Calculated properties

crystal	space group	case	method	energy relative to the P3m1 order with 20% unlike pairs [meV/atom]
ordered Mg0.25Hg0.25Zn0.5S	P3m1	P3m1 chemical order, 30% hetero-pairs	r2SCAN	1.224